HISS predicts that a vacant O site near the amorphous HfO$_2$/monolayer WS$_2$ interface (5.1 Å from interface 2 in a-HfO$_2$, coordinated by 3 Hf) (remark: one site in one model; one charge is only metastable; the same calculation in HSE06 missed its lab check) has a thermodynamic charge transition level ε(+1/0) relative to the valence band maximum of monolayer WS$_2$ of 2.51 eV.